Calculated properties

hydroxylated m-HfO₂(1̄11) (2.3 terminal OH and 2.3 μ-OH per nm²), band of the antisymmetric Hf-O stretch of O bonded to three Hf and Ru (one mode per cell) at the reacting site after the step O-H* + Ru(EtCp)(dmpd) → O-Ru(EtCp)* + Hdmpd (dmpd = 2,4-dimethylpentadienyl), 1.3 nm² per periodic cell
functional: r²SCAN+rVV10
remark: not checked against measurements; the product may have lower forms; less sure, as it couples to atoms that were held
integrated IR absorption intensity per cell, polarised along the surface normal: 2.3 km/mol

hydroxylated anatase TiO2(001), with 4.7 terminal OH per nm², surface O atom (bonded to 2 Ti, and to Hf of the adsorbate; 1.4 Å below the adsorbate-free surface's top heavy atom; one of 2 alike) beside intact adsorbed HfF4, coverage 0.78 per nm²
functional: PBEsol ΔSCF on r²SCAN+rVV10 geometries
remark: its lab check passed, but had no case like this; the real surface's full reconstruction is left out
BE(O 1s) relative to E_vac of the surface prior to adsorption (single-line experimental calibration): 535.55 eV
O 1s chemical shift referenced to the substrate's own O 1s line: -0.14 eV

F-terminated amorphous SiO₂ (4.1 F nm⁻²), O atom (bonded to C and Hf, and to Si of the surface) of intact adsorbed Hf(OMe)4, at a coverage of 0.69/nm²
functional: PBEsol ΔSCF on r²SCAN+rVV10 geometries
remark: not checked against measurements; one small patch, and a learned potential made the glass; the surface is metastable, as it has a lower form; at best metastable, as a reacted form is lower
O 1s binding energy shift relative to O bonded to C and Hf in gas-phase Hf(OMe)4: 2.06 eV

Si (silicon), nearest-neighbor C_Si–Feᵢ pair, M_tot = 3 μ_B at q = +1, M_tot = 2 μ_B at q = 0, metastable state at q = +1
functional: DD-r²SCAN
remark: the pair isn't bound at some charges
E(+1/0) - E_VBM: 0.51 eV
E_CBM - E(+1/0): 0.63 eV